α-cristobalite SiO2(101) with 4.9 OCH3 per nm², reaction OMe* + MoOCl4 → MoOCl4(OMe)* (bound by one of its O in the place of that OMe), 1.63 nm² cell, gas at 10 Pa / transition-state theory on r2SCAN+rVV10 (remark: this method missed its lab check on sticking probabilities; an unconfirmed saddle; with estimated vibrations) / Arrhenius activation energy at 250 °C, relative to the adsorbed state 1.24 eV / log10 of the prefactor of the reaction from the adsorbed state in s⁻¹ at 250 °C 11.8 / base-10 logarithm of the unimolecular rate constant from the adsorbed state in s⁻¹ at 250 °C -0.1 / log10(k<sub>rev</sub>/s⁻¹) at 250 °C 2.6 / log10(r<sub>fwd</sub> / s⁻¹) per site at 250 °C, reverse reaction neglected -7.3
bare TiN(100), reaction NiCp2 → C10H9Ni* + H* (by C-H scission, with the H going to the surface's N; NiCp2 = bis(cyclopentadienyl)nickel), 1.16 nm² cell / optB88-vdW//r2SCAN+rVV10 (remark: r2SCAN+rVV10 missed its lab check on barriers; a higher saddle may lie on the way; a lower path may exist; the adsorbed molecule has a nearly broken bond) / reaction barrier from the adsorbed state 1.57 eV
amorphous HfO<sub>2</sub> film surface with an areal OH density of 6.7/nm², reaction [C4H9S]* + HfCp(OMe)3 → OMe* + [C4H9S]Hf(C5H5)(OMe)2 (HfCp(OMe)3 = (cyclopentadienyl)trimethoxohafnium) at a full inhibitor layer of butanethiol (bound by BuSH + OH* → C4H9S* + H2O; 3.3 per nm²), at a gas pressure of 10 Pa, in a 1.19 nm² simulation cell / transition-state theory on ωB97M-V//r2SCAN+rVV10 (remark: not checked against measurements; from a constrained structure, not a true saddle; one patch of a glass that a learned potential made; with estimated vibrations) / base-10 logarithm of the unimolecular rate constant from the adsorbed state in s⁻¹ at 250 °C 7.3 / log10 of the reactive sticking coefficient at 250 °C -4.1
bare Cu(111) surface, reaction HfCp(NMe2)3 → Hf(C5H5)(NMe2)2* + NMe2* (HfCp(NMe2)3 = (cyclopentadienyl)tris(dimethylamido)hafnium) at a full inhibitor layer of isopropanol (bound by iPrOH → C3H7O* + ½ H2; 3.4 per nm²), cell footprint 1.48 nm² / rev-vdW-DF2//r2SCAN+rVV10 (remark: not checked against measurements; the inhibitors move aside, over an unknown barrier) / E<sub>TS</sub> relative to the separated reactants 1.89 eV / reaction barrier from the adsorbed state 2.47 eV / inhibitor-induced shift in transition-state energy (inhibited minus uninhibited surface, each at its best site) 2.09 eV / reaction energy before product desorption, relative to the separated reactants 1.60 eV
bare W(110) surface, reaction [C5H14NSi]* + Y(MeCp)3 → MeCp* + [C5H14NSi]Y(MeCp)2* (Y(MeCp)3 = tris(methylcyclopentadienyl)yttrium) at a full inhibitor layer of (dimethylamino)trimethylsilane (bound by SiMe3(NMe2) → SiC5H14N* + ½ H2; 2.0 per nm²), at a gas pressure of 10 Pa, in a 1.48 nm² simulation cell / transition-state theory on rev-vdW-DF2//r2SCAN+rVV10 (remark: not checked against measurements; from a constrained structure, not a true saddle; with estimated vibrations) / base-10 logarithm of the unimolecular rate constant from the adsorbed state in s⁻¹ at 250 °C -6.2
1 ML H(fcc)/Ru(0001), RuO4 adsorbed, cell footprint 1.01 nm² / optB88-vdW//r2SCAN+rVV10 (remark: not checked against measurements; a lower, reacted state exists; includes a rearrangement of the surface) / energy of molecular adsorption, with negative values meaning bound -0.80 eV
bare Mo(110), reaction MoF6 → MoF4* + F* + F* at a full inhibitor layer of ethanol (bound by EtOH → C2H5O* + ½ H2; 5.9 per nm²), less one molecule per cell,, 1.54 nm² cell, gas at 10 Pa / transition-state theory on optB88-vdW//r2SCAN+rVV10 (remark: not checked against measurements; the inhibitors move aside, over an unknown barrier; the reference layer relaxed to a lower form; with estimated vibrations) / base-10 logarithm of the unimolecular rate constant from the adsorbed state in s⁻¹ at 400 °C 6.2